DFT results

a test of r2SCAN's magnetic order (no splitting calculated) run on MnSc2CrO6 (P21/c) finished: mean altermagnetic spin-splitting energy calculated with the HSE06 hybrid functional = 0.000 eV
a test of r2SCAN's magnetic order (no splitting calculated) run on perovskite CaRhO3 finished: mean altermagnetic spin-splitting energy calculated with the HSE06 hybrid functional = 0.000 eV